α-quartz SiO2(10-10) with 7.6 vicinal silanols per nm², gain peak (mostly the O-H stretch of hydrogen-bonded OH bonded to Hf and Si; the higher in wavenumber of 2 such) in the infrared difference spectrum (after less before, reacting groups only, field normal to the surface, 20 cm-1 line width) of the step O-H* + HfCl4 → O-HfCl3* + HCl, 1.3 nm² cell by r2SCAN+rVV10 (remark: not checked against measurements; the product may have lower forms) → IR band strength gained per cell, quoted for a single line with the same peak height 100 km/mol
monoclinic HfO2 [#14], In-Ta pair (InHf–TaHf), charge +1, spin 1/2, about C1 symmetry, nucleus: Hf with 7 O at 2.04 to 2.23 Å, 2.23 Å from the atom with the most spin by DD-PBE0 on HSE06 geometries (remark: the isotropic part lacks core polarization) → ¹⁷⁷Hf isotropic hyperfine parameter a_iso -14.4 MHz, dipolar ¹⁷⁷Hf hyperfine coupling constant T (A∥ = a_iso + 2T) -0.69 MHz
amorphous indium gallium zinc oxide with an atomic ratio of In:Ga:Zn = 2:1:2, In atom (bonded to 6 O; to 5 O without the defect; 2.65 Å from the defect) at interstitial H (charge -1; as a hydroxyl; nearest metals In at 2.7 Å, Zn at 2.7 Å, Zn at 2.7 Å, Ga at 2.9 Å and Zn at 3.0 Å) by HSE06 on r2SCAN geometries (remark: such values missed their lab check, which had only other elements; a learned potential made the glass; metals trap two of the electrons, and in HSE06 such forms are almost never as stable as charge +1; includes a lasting rearrangement of the glass) → C_Q (e²qQ/h) of ¹¹⁵In -208 MHz
a-GaZnO (Ga:Zn = 1:5), O atom (bonded to 1 Ga and 3 Zn; 3.22 Å from the defect) at interstitial H (charge -1; as a hydroxyl; nearest metals Zn at 2.3 Å, Zn at 2.5 Å, Zn at 2.8 Å, Zn at 3.0 Å and Zn at 3.4 Å) by LAK on r2SCAN geometries (remark: such values missed their lab check; a learned potential made the glass; metals trap two of the electrons, and in HSE06 such forms are almost never as stable as charge +1; includes a lasting rearrangement of the glass) → ¹⁷O QCC (C_Q) 1.19 MHz